Calculations on the sodium magnesium bismuth antimonide Na$_{4}$Mg$_{4}$Bi$_{3}$Sb [Pmc2$_{1}$] with a learned potential, on a structure that the potential relaxed and DFT didn't yield a volume of the MLFF-optimized structure without DFT optimization of 26.83 A^3/atom, a MLFF formation energy E$_{form}$ of the MLFF-optimised structure without DFT re-optimisation of -0.500 eV per atom and a MLIP energy above competing phases (MLIP-relaxed structure, no DFT relaxation) of 37 meV per atom.

Calculations on Sc3S4 [P63/m] with a learned potential, on a structure that the potential relaxed and DFT didn't yield a volume of the MLFF-optimized structure without DFT optimization of 22.98 A^3/atom, a MLFF formation energy E$_{form}$ of the MLFF-optimised structure without DFT re-optimisation of -2.104 eV per atom and a MLIP energy above competing phases (MLIP-relaxed structure, no DFT relaxation) of 92 meV per atom.

With a learned potential, on a structure that the potential relaxed and DFT didn't, we obtain for Y$_{2}$B$_{3}$H [R$\bar{3}$m] a volume of the MLFF-optimized structure without DFT optimization of 11.74 A^3/atom, a MLFF formation energy E$_{form}$ of the MLFF-optimised structure without DFT re-optimisation of -0.636 eV per atom and a MLIP energy above competing phases (MLIP-relaxed structure, no DFT relaxation) of 47 meV per atom.

With a learned potential, on a structure that the potential relaxed and DFT didn't, we obtain for PrPd2Sb [Fm-3m] a volume of the MLFF-optimized structure without DFT optimization of 19.94 A^3/atom, a MLFF formation energy E$_{form}$ of the MLFF-optimised structure without DFT re-optimisation of -0.898 eV per atom and a MLIP energy above competing phases (MLIP-relaxed structure, no DFT relaxation) of 114 meV per atom.

Calculations on Nb2Be3 [Fdd2] with a learned potential, on a structure that the potential relaxed and DFT didn't yield a volume of the MLFF-optimized structure without DFT optimization of 12.09 A^3/atom, a MLFF formation energy E$_{form}$ of the MLFF-optimised structure without DFT re-optimisation of -0.179 eV per atom and a MLIP energy above competing phases (MLIP-relaxed structure, no DFT relaxation) of 17 meV per atom.

With a learned potential, on a structure that the potential relaxed and DFT didn't, we obtain for the rubidium sodium lutetium fluoride Rb$_{6}$NaLu$_{5}$F$_{22}$ [Fddd] a volume of the MLFF-optimized structure without DFT optimization of 18.98 A^3/atom, a MLFF formation energy E$_{form}$ of the MLFF-optimised structure without DFT re-optimisation of -3.814 eV per atom and a MLIP energy above competing phases (MLIP-relaxed structure, no DFT relaxation) of 53 meV per atom.

With a learned potential, on a structure that the potential relaxed and DFT didn't, we obtain for TbNi2Si6 [Cmcm] a volume of the MLFF-optimized structure without DFT optimization of 15.27 A^3/atom, a MLFF formation energy E$_{form}$ of the MLFF-optimised structure without DFT re-optimisation of -0.352 eV per atom and a MLIP energy above competing phases (MLIP-relaxed structure, no DFT relaxation) of 139 meV per atom.

Calculations on LaPd2Zn2 [I4/mmm] with a learned potential, on a structure that the potential relaxed and DFT didn't yield a volume of the MLFF-optimized structure without DFT optimization of 19.16 A^3/atom, a MLFF formation energy E$_{form}$ of the MLFF-optimised structure without DFT re-optimisation of -0.665 eV per atom and a MLIP energy above competing phases (MLIP-relaxed structure, no DFT relaxation) of 49 meV per atom.